Computed values

r2SCAN on r2SCAN+rVV10 geometries predicts that a surface Zn atom (bonded to 3 O, and to Cl of the adsorbate; 1.4 Å below the adsorbate-free surface's top heavy atom; Zn-O 1.95 to 1.97 Å, Zn-adsorbate Cl 2.44 Å) beside intact adsorbed HfCl4 on hydroxylated wurtzite ZnO(0001) with a bridging OH density of 5.6 × 10¹⁴ cm⁻² (coverage 0.92 × 10¹⁴ cm⁻²) (remark: the slab has an unscreened polarization field; a bond of the surface opens) has a Zn Bader charge (ground state) of 1.24 e and a Q_Bader of Zn (final state, incl. core-hole charge) of 1.82 e.